* BaSeS3 in P21/m: r²SCAN+rVV10 first-neighbor distance r(Se–S) 2.19 Å, first-neighbor distance r(Ba–S) 3.26 Å
* Mg5MnPt6 in Immm: r²SCAN first-neighbor distance r(Mg–Pt) 2.71 Å, first-neighbor distance r(Mn–Pt) 2.71 Å
* HfZr2Pd2 in P4/mbm: r²SCAN R(450 nm) 48 %, R(550 nm) 57 %, R(633 nm) 60 %, R(650 nm) 62 %
* C2H4ClF6OSb in P21/c: r²SCAN+rVV10 formation enthalpy -1.4 eV per atom
* Sr2PtAgIn4 in Amm2: r²SCAN (remark: metallic, and in good metals electrons carry most of the heat) K/μ 1.98, longitudinal elastic wave velocity (v_l) 3.32 km/s, transverse acoustic velocity 1.82 km/s, average sound speed v_avg 2.03 km/s, Debye temperature (Θ_D) 206 K, theoretical minimum κ_L 0.45 W/mK
* Y4Ni2Ge4Bi in C2/m: r²SCAN ρλ along the worst axis 34.6 ×10⁻¹⁶ Ω m²
* ordered Mg0.5Cd0.5Te in P3m1: r²SCAN shifted to the HSE06 gap with spin–orbit coupling n_o(589 nm) 3.11, n_c(589 nm) 3.34
* PbTaNbO6 in P-31c: r²SCAN shifted to the HSE06 gap direct optical absorption onset E_onset at 1 μm⁻¹ 4.20 eV, calculated optical absorption onset relative to E_g 0.73 eV, direct optical absorption onset E_onset at 10 μm⁻¹ 4.62 eV, direct absorption coefficient at 589 nm 0.00 per μm, photovoltaic efficiency limit of a 0.5 μm film from direct optical transitions 0.0 %
* Fe2Rh4Ir3 in C2/m: r²SCAN number of electrons in occupied 3d states per Fe atom 6.4, DOS-weighted average of E − E_F over occupied Fe 3d states -3.60 eV, number of electrons in occupied 4d states per Rh atom 8.2, DOS-weighted average of E − E_F over occupied Rh 4d states -3.12 eV, number of electrons in occupied 5d states per Ir atom 7.9, DOS-weighted average of E − E_F over occupied Ir 5d states -3.57 eV
* Y2ScAuN in P4/mmm: r²SCAN average Y Bader charge 1.68 e, average Sc Bader charge 1.50 e, average Au Bader charge -2.82 e, average N Bader charge -2.05 e
* Sr3Pd2Pt2Ga4 in P-3m1: r²SCAN electric field gradient (EFG) V_zz at palladium nuclei 3.91 ×10²¹ V/m², asymmetry parameter of the electric field gradient at Pd 0.00, magnitude of e²qQ/h at the Pd site 62.5 MHz, highest ν_NQR(Pd) 18.7 MHz
* MnPd8Ge2 in Cm: r²SCAN magnetic moment per atom 0.0 Bohr magnetons per atom